First-principles data

When Cu6CrO8Br (space group Fm-3m) is calculated with r²SCAN, with a whole hole (remark: may be 1 to 2 eV off in a magnet with no gap), the position of the first O K-edge XANES peak (full core hole) is 529.92 eV, the position of the first maximum in the first derivative of the full-core-hole O K-edge XAS spectrum is 529.4 eV and the energy of the strongest O K-edge peak (full core hole) is 529.9 eV.